Simulation summary

transition-state theory with Eckart tunneling on PW6B95-D3(BJ)//ωB97X-D3(BJ) predicts that the gas-phase ligand transfer Sb(N(CH3)2)3 + Al(CH3)3 -> Sb(N(CH3)2)2(CH3) + Al(N(CH3)2)(CH3)2 (remark: not checked against measurements; overstated, as the saddle lies below the reactants) has a common logarithm of the high-pressure limiting rate coefficient in cm³ molecule⁻¹ s⁻¹ at 100 °C of -14.0, a common logarithm of the high-pressure limiting rate coefficient in cm³ molecule⁻¹ s⁻¹ at 200 °C of -14.4, a common logarithm of the high-pressure limiting rate coefficient in cm³ molecule⁻¹ s⁻¹ at 300 °C of -14.6 and a common logarithm of the high-pressure limiting rate coefficient in cm³ molecule⁻¹ s⁻¹ at 400 °C of -14.7.
transition-state theory with Eckart tunneling on ωB97M-V//ωB97X-D3(BJ) predicts that the gas-phase ligand exchange W((CH3)3CN)2(N(CH3)2)2 + SiH2Cl2 → W((CH3)3CN)2(N(CH3)2)Cl + SiH2ClN(CH3)2 (remark: not checked against measurements; overstated, as the saddle lies below the reactants) has a common logarithm of the high-pressure limiting rate coefficient in cm³ molecule⁻¹ s⁻¹ at 100 °C of -18.5, a common logarithm of the high-pressure limiting rate coefficient in cm³ molecule⁻¹ s⁻¹ at 200 °C of -18.3, a common logarithm of the high-pressure limiting rate coefficient in cm³ molecule⁻¹ s⁻¹ at 300 °C of -18.1 and a common logarithm of the high-pressure limiting rate coefficient in cm³ molecule⁻¹ s⁻¹ at 400 °C of -17.9.
transition-state theory with Eckart tunneling on PW6B95-D3(BJ)//ωB97X-D3(BJ) predicts that the protolytic elimination of H2 from GeH2(OCH3)2 + CH3OH to form GeH(OCH3)3 in the gas phase (remark: the same calculation in ωB97M-V missed its lab check on rates) has a common logarithm of the high-pressure limiting rate coefficient in cm³ molecule⁻¹ s⁻¹ at 100 °C of -33.7, a common logarithm of the high-pressure limiting rate coefficient in cm³ molecule⁻¹ s⁻¹ at 200 °C of -29.8, a common logarithm of the high-pressure limiting rate coefficient in cm³ molecule⁻¹ s⁻¹ at 300 °C of -27.1 and a common logarithm of the high-pressure limiting rate coefficient in cm³ molecule⁻¹ s⁻¹ at 400 °C of -25.2.
transition-state theory with Eckart tunneling on ωB97M-V//ωB97X-D3(BJ) (ωB97X-V for some structures) predicts that the vapor-phase ligand metathesis of NiCl2 with SiH2Cl2 giving NiHCl and SiHCl3 (remark: not checked against measurements) has a common logarithm of the high-pressure limiting rate coefficient in cm³ molecule⁻¹ s⁻¹ at 100 °C of -19.1, a common logarithm of the high-pressure limiting rate coefficient in cm³ molecule⁻¹ s⁻¹ at 200 °C of -18.0, a common logarithm of the high-pressure limiting rate coefficient in cm³ molecule⁻¹ s⁻¹ at 300 °C of -17.2 and a common logarithm of the high-pressure limiting rate coefficient in cm³ molecule⁻¹ s⁻¹ at 400 °C of -16.7.